{"compound": "Ga2Pt3Pd", "space_group": "Pmc2_1", "method": "r²SCAN", "palladium 4d density of states at the Fermi energy per eV per palladium atom": 0.37, "platinum 5d density of states at the Fermi energy per eV per platinum atom": 0.37, "gallium 4s density of states at the Fermi energy per eV per gallium atom": 0.071, "gallium 4p density of states at the Fermi energy per eV per gallium atom": 0.29}
{"compound": "WFe2", "space_group": "P63/mmc", "method": "r²SCAN", "tungsten 5d density of states at the Fermi energy per eV per tungsten atom": 0.69, "iron 3d density of states at the Fermi energy per eV per iron atom": 0.57}
{"compound": "FePt2", "space_group": "Immm", "method": "r²SCAN", "iron 3d density of states at the Fermi energy per eV per iron atom": 0.59, "platinum 5d density of states at the Fermi energy per eV per platinum atom": 0.43}
{"compound": "Zn6Rh2Mn", "space_group": "C2/m", "method": "r²SCAN", "manganese 3d density of states at the Fermi energy per eV per manganese atom": 0.27, "rhodium 4d density of states at the Fermi energy per eV per rhodium atom": 0.40, "zinc 3d density of states at the Fermi energy per eV per zinc atom": 0.007}
{"compound": "LaYPt2", "space_group": "Amm2", "method": "r²SCAN", "lanthanum 5d density of states at the Fermi energy per eV per lanthanum atom": 0.75, "lanthanum 4f density of states at the Fermi energy per eV per lanthanum atom": 0.086, "yttrium 4d density of states at the Fermi energy per eV per yttrium atom": 0.80, "platinum 5d density of states at the Fermi energy per eV per platinum atom": 0.11}
{"compound": "VYb2GdO6", "space_group": "C2/m", "method": "r²SCAN+U", "gadolinium 5d density of states at the Fermi energy per eV per gadolinium atom": 0.057, "gadolinium 4f density of states at the Fermi energy per eV per gadolinium atom": 0.004, "ytterbium 5d density of states at the Fermi energy per eV per ytterbium atom": 0.048, "ytterbium 4f density of states at the Fermi energy per eV per ytterbium atom": 4.81, "vanadium 3d density of states at the Fermi energy per eV per vanadium atom": 0.46, "oxygen 2p density of states at the Fermi energy per eV per oxygen atom": 0.035}
{"compound": "Ga2In4Mg5", "space_group": "Pbam", "method": "r²SCAN", "indium 5s density of states at the Fermi energy per eV per indium atom": 0.094, "indium 5p density of states at the Fermi energy per eV per indium atom": 0.37, "gallium 4s density of states at the Fermi energy per eV per gallium atom": 0.060, "gallium 4p density of states at the Fermi energy per eV per gallium atom": 0.41}
{"compound": "Remeika phase Sn13Ir4Nd3", "space_group": "Pm-3n", "method": "r²SCAN", "neodymium 5d density of states at the Fermi energy per eV per neodymium atom": 0.41, "iridium 5d density of states at the Fermi energy per eV per iridium atom": 0.22, "tin 5s density of states at the Fermi energy per eV per tin atom": 0.047, "tin 5p density of states at the Fermi energy per eV per tin atom": 0.28}